[GGA-PBEsol] Y2Ta2O9 [C2/m]: mean Y-site bond distance (CN = 9) = 2.459 Å